a-InGaZnO4 obtained at a quenching rate of 3 K ps⁻¹, O atom (bonded to 1 Ga and 2 Zn at 1.81 to 2.04 Å), quenched structure 5, no defects by r2SCAN (remark: such values missed their lab check; a learned potential made the glass) -> C_Q(¹⁷O) 4.36 MHz, ηQ 0.25
2-atom nickel cluster on the (0001) surface of cobalt, energetically best arrangement flat on the substrate by RPBE -> min. d(Ni–Ni), intracluster 2.45 angstrom, shortest interatomic distance to Co in the surface 2.31 angstrom, total Bader charge of the cluster -0.11 e, sum of the Hirshfeld spin moments of the cluster atoms 1.8 μ_B, binding energy of the cluster to the surface, relative to the free cluster in the same frozen geometry (positive if bound) 4.75 eV
H3O⁺-mediated Si–C bond hydrolysis in Si(OH)F2–CH3 (low-k SiCOH cluster model) in aqueous solution, 3 extra explicit H2O, [etchant] = 1 M, associative alternative to the lowest pathway found by r2SCAN-D4/SMD//B3LYP-D4 (remark: this method missed its lab check; probably too high, as the hydronium must stay beside the bond) -> Δ‡G at 25 °C (greatest increase from the reactants or any preceding local minimum) 173.5 kJ mol⁻¹
pristine AlN (10-10) facet, Cl atom (in BCl2; bonded to B) of reacted BCl3 (split into BCl2 (on Al and N) and Cl (on Al)), adsorbate coverage of 1.08 per nm² by r2SCAN ΔSCF on r2SCAN+rVV10 geometries (remark: not checked against measurements; other products may be lower) -> Cl 2p3/2 CLS vs. B-bonded Cl in gas-phase BCl3 -0.61 eV, initial-state term of ΔEB(Cl 2p3/2) relative to Cl attached to B in BCl3 gas 1.02 eV, screening term in ΔEB(Cl 2p3/2) relative to B-bound Cl in BCl3(g) -1.63 eV
Si(NH2)(OH)2-N(SiH3)2 + HF reaction in water (Si–N bond breaking, silicon nitride cluster model), explicit solvation by 3 further H2O, 1 mol dm⁻³ etchant, by an associative mechanism by PBE0-D3(BJ)/SMD//B3LYP-D4 (remark: this method missed its lab check) -> Gibbs free energy change from the separated reactants to the product complex at 25 °C -63.1 kJ mol⁻¹
rutile SnO2 [P42/mnm], Au on Sn's site, charge +1, no free-carrier scattering, 1e20 defects/cm³, averaged over directions by r2SCAN + T-matrix and Boltzmann transport (remark: this method missed its lab check on dopants that give free carriers) -> LTC at room temperature with the defect modelled solely by its mass difference ΔM 40.6 W/(m K)
CH3CH(CH3)OH adsorbed on the Ir(111) surface by optB88-vdW//rev-vdW-DF2 (remark: the same calculation in rev-vdW-DF2 missed its lab check on binding energies) -> free energy of adsorption with harmonic vibrational contributions at 200 °C and 10 Pa 0.33 eV, free energy of adsorption with harmonic vibrational contributions at 300 °C and 10 Pa 0.58 eV, free energy of adsorption with harmonic vibrational contributions at 400 °C and 10 Pa 0.83 eV
β-Si3N4(0001) with 6.0 NH2 and 6.0 NH per nm², band of the antisymmetric C-H stretch of CH3 bonded to N (the lower in wavenumber of 2 such; 2 modes per cell) at the reacting site after the step N-H* + Hf(NEtMe)4 → N-Hf(NEtMe)3* + HNEtMe, 1.5 nm² cell by PBEsol (remark: such values missed their lab check in r2SCAN+rVV10; the product may have lower forms) -> harmonic freq. (intensity-weighted avg.) 2885 1/cm
bare Cu(111), band of the N-H stretch of NH bonded to C and two Cu (one mode per cell) at the reacting site after the step aniline → NHPh* + H* (aniline dissociates at a bond to H), 0.9 nm² cell by rev-vdW-DF2 (remark: the product may have lower forms) -> d_avg of the bonds involved in the stretching mode 1.026 angstrom
tetragonal P42/nmc ZrO2 with Y substituting 12.5% of the cation sites and charge-compensating vacancies on 3.12% of the O sites, εxx = εyy = +2% referred to the polar phase's (111) plane, this phase's own lowest-energy orientation, one SQS realization, Zr28Y4O62 by PBEsol (remark: not checked against measurements; the tetragonal cell is distorted, and is tetragonal only on average) -> ε∞ (mean) 5.34
wurtzite AlN with Gd on 41.7% of the cation sites, stress-free, one quasi-random Al28Gd20N48 cell, uniform polarization reversal through the layered hexagonal structure by LDA -> ferroelectric polarization Ps along c, half of the total reversal 2P_s 102.6 μC/cm2
tetragonal MoSi2 [I4/mmm], Mo vacancy defect (VMo) by r2SCAN -> ΔV_rel, 225-site supercell -3.0 Å³, shortest vacancy–Si distance 2.54 angstrom